Simulation summary

According to r2SCAN, Na2S5 (space group C2/m) has a min. optical phonon freq. at Γ (imag. as negative) of -136.3 1/cm.

At the r2SCAN level, BeCd4Se5 (space group No. 82) shows a heat of formation of -0.78 eV/atom.

At the HSE06 level, Ir4NbV3 (space group No. 139) shows a V/N of 14.0 Å3/atom.

At the MACE-MPA-0 (machine-learned potential) level, Sc6GaN7 (space group No. 71) shows a V/N of 11.3 Å3/atom.

According to r2SCAN, Mg3SnS4 (space group No. 123) (+3.6% shear strain between [100] and [001]) has an average distance from each atom to its closest neighbor of 2.589 Å, a d_min(S–first shell) of 2.530 Å and a longest S–neighbour distance in the first coordination sphere of 2.816 Å.

According to PBEsol, AgZn2InO4 (space group I-42m) (-3% uniaxial strain along [110]) (remark: without LO-TO splitting) has a top zone-centre optical mode of 557 1/cm.

At the PET-MAD-S 1.6 (machine-learned potential) level, Cu3Ag (space group I4/mmm) (on the lattice of Cu3In) shows a min. optical phonon freq. at Γ (imag. as negative) of 100.7 1/cm.

According to M06-SX, Rb2Zn2PAs (space group P-6m2) (on the lattice of K2Zn2PAs) has a calculated electronic band gap of 1.48 eV.

At the PET-OMat-S (machine-learned potential) level, Ba2P (space group No. 225) shows a V/N of 38.5 Å3/atom.

According to HSEsol, PdSi2 (space group No. 140) (on the lattice of CoSi2) has a near-Fermi-level density of states (DOS, window half-width ≈ 0.2 eV) of 0.168 states/eV per atom.

According to LDA, PtRuAl2 (space group Fm-3m) has a heat of formation of -0.92 eV/atom.

At the GW (G0W0 from r2SCAN) level, Cs2Cd2SSe2 (space group C2/m) (-1% biaxial strain in the (100) plane) shows a calculated electronic band gap of 2.68 eV.